Task: estimate the GW (G0W0@r2SCAN) result for InAlSb2 (space group P-4m2).
Answer: theoretical max. energy gap near E<sub>F</sub> 1.174 eV and theoretical energy gap between occupied and unoccupied states 1.174 eV

Task: estimate the r2SCAN+D3(BJ)-ATM result for an arsenic-on-zinc substitution in zinc tungstate (ZnWO<sub>4</sub>) (space group P2/c) (1 in 4).
Answer: total spin magnetic moment of the cell 1 μ_B and largest on-site spin moment 0.223 μ_B

Q: What does PBEsol+DMFT give for the (100) surface of TiNbO4 (space group Pmma) (3.9 Å film)?
A: The largest long-lived d-shell local moment in the paramagnetic state is 0.494 μ_B and the largest equal-time local magnetic moment of any d shell is 1.488 μ_B.

Q: What does r2SCAN give for a bromine-on-selenium substitution in potassium copper selenide (KCuSe) (space group P6<sub>3</sub>/mmc) (1 in 8)?
A: The theoretical energy gap between occupied and unoccupied states is 0.000 eV.

Q: What does LDA give for the (110) surface plane of Mg2 Se1 Te1 (space group P4/mmm) (14.3 Å film)?
A: The electron affinity χ is 4.46 eV.

Q: What does GAM give for a neutral Ti-on-Pd antisite in TiRh2Pd (space group P4/mmm) (32-atom cell, from the pure elements)?
A: The ΔE<sub>f</sub> is -0.82 eV.

Task: estimate the MS-B86bl result for a neutral vacancy on the platinum sublattice (5-fold site) in yttrium chromium platinum silicide (Y<sub>2</sub>CrPt<sub>3</sub>Si<sub>4</sub>) (space group P-4m2) (30-atom cell, from the pure elements) (remark: doubtful: it includes the strain energy of another functional's geometry).
Answer: ΔE<sub>f</sub> 3.09 eV

Task: estimate the PET-OMAD-S (machine-learned potential) result for the Y-Rh-Zn compound Y<sub>3</sub>Rh<sub>2</sub>Zn<sub>3</sub> (space group P-62m).
Answer: V/N 19.7 Å^3/atom